DFT results

crystal  space group  case  method  remark  result
gas-phase ion-pair formation e⁻ + InCl2(NMe2) → InCl(NMe2)⁺ (as loosely held pieces) + Cl⁻ + e⁻  -  -  CCSD(T)//ωB97X-D3(BJ)  not checked against measurements  thermodynamic threshold (T = 0 K) 5.48 eV
rhombohedral BaTiO3  -  interstitial F atom (F_i)  HSE06  the guest may have taken a host atom's site; this charge state isn't settled  d_min(F–Ti), q = +3 2.04 Å
gas-phase reaction SiF(OH)3 → Si(OH)3 + F  -  -  a collision-limit estimate on CCSD(T)//PBE0-D3(BJ)  not checked against measurements  maximum possible log10 k∞ at 200 °C, k∞ in s⁻¹ -58.6; maximum possible log10 k∞ at 300 °C, k∞ in s⁻¹ -45.4; maximum possible log10 k∞ at 400 °C, k∞ in s⁻¹ -36.1
amorphous MoO3 surface bearing 4.1 OH groups per square nanometer, a model of the native oxide on Mo metal  -  HfCl4 adsorbed on a full inhibitor layer of acetylacetone (enol) (bound by Hacac + OH* → C5H7O2* + H2O; 4.1 per nm²), slab cell with a surface area of 1.46 nm²  rev-vdW-DF2//r²SCAN+rVV10  not checked against measurements; one patch of a glass that a learned potential made; the inhibitor has turned some surface atoms into loose molecules, and may etch  energy change on adsorption of the intact molecule (negative if bound) -1.21 eV
glassy In2O3  -  reaction In-O + H2O → In-OH + H-O of one molecule with one In-O bond, breaking one 2.02 Å bond, chosen for its low saddle-point energy, between an attacked In with 6 O ligands and a leaving O linking 3 In at 98° and 138° to the bond  r²SCAN+rVV10  a learned potential made the glass; the attacked bond doesn't fully break  computed E_g(Γ) at the transition state 1.16 eV; computed Γ–Γ gap of the periodic cell in the product configuration 1.22 eV
Ru  P63/mmc  adsorbed atomic C on the (0001) surface, unreconstructed, with the A step (close-packed, with a square microfacet), on the vicinal (01-19) surface with terraces 10.5 Å wide on average, between A and B steps in turn, one C per 8.1 Å of step, with C at the step, in an fcc hollow, bonded to 2 Ru of the terrace and 1 Ru of the step's foot  PBEsol  -  Δz above the unrelaxed step-edge atoms -1.03 Å; signed horizontal distance from the ideal, unrelaxed step edge (downhill positive) 3.20 Å; closest C-Ru contact 1.92 Å
*MoOCl4 → *MoOCl3 + *Cl on Mo(110) predosed with boron to 23.2 atoms nm⁻²  -  lateral cell area: 1.12 nm²  r²SCAN+rVV10//rev-vdW-DF2  the same calculation in rev-vdW-DF2 missed its lab check on clean surfaces' barriers  reverse reaction barrier with respect to separately adsorbed products 2.20 eV; transition-state energy referenced to the vapor-phase reactant -2.12 eV
free pair of neutral argon and gallium atoms  -  lowest potential curve found, separated-atom asymptote set to zero  scalar-relativistic r²SCAN  not checked against measurements  interatomic potential energy U(r) at r = 1.8 Å 4.357 eV; interatomic potential energy U(r) at r = 2 Å 2.177 eV; interatomic potential energy U(r) at r = 2.2 Å 1.093 eV; interatomic potential energy U(r) at r = 2.4 Å 0.538 eV; interatomic potential energy U(r) at r = 2.6 Å 0.252 eV; interatomic potential energy U(r) at r = 2.8 Å 0.106 eV
AlN(0001) surface terminated by NH2 on three quarters of the top Al and by NH3 on the remaining quarter  -  reaction Mo(PhEt)2 → Mo(PhEt)* + PhEt (Mo(PhEt)2 = bis(ethylbenzene)molybdenum), cell footprint 1.00 nm², gas pressure set to 10 Pa  transition-state theory on optB88-vdW//r²SCAN+rVV10  r2SCAN+rVV10 missed its lab check on sticking probabilities; a lower path may exist; a structure isn't fully relaxed; from a constrained structure, not a true saddle; the polar slab has an unscreened field; with estimated vibrations  log10 of the reactive sticking coefficient at 250 °C -11.1
methylated a-SiO2 representing SiOCH, with surface densities of 2.8 nm⁻² for Si-CH3 and 1.4 nm⁻² for OH  -  tris(tert-butoxy)(hydroxy)silane adsorbed, slab cell with a surface area of 1.45 nm²  optB88-vdW//r²SCAN+rVV10  not checked against measurements; one patch of a glass that a learned potential made; the slab may have a lower form  energy change on adsorption of the intact molecule (negative if bound) -1.37 eV
gaseous ScF3  -  name: scandium trifluoride  binary-encounter-Bethe (BEB) theory on Hartree-Fock orbitals with an ωB97M-V threshold  not checked against measurements; Hartree-Fock's electronic state may differ from DFT's  ⟨σ_ion v⟩ for Maxwellian electrons at kT_e = 2 eV 1.1e-17 m³/s; ⟨σ_ion v⟩ for Maxwellian electrons at kT_e = 3 eV 2.2e-16 m³/s; ⟨σ_ion v⟩ for Maxwellian electrons at kT_e = 5 eV 2.7e-15 m³/s; ⟨σ_ion v⟩ for Maxwellian electrons at kT_e = 10 eV 2.3e-14 m³/s
C/Cu(100) at 0.25 ML coverage  -  -  r²SCAN+rVV10  the added element's arrangement is assumed  work function φ 5.07 eV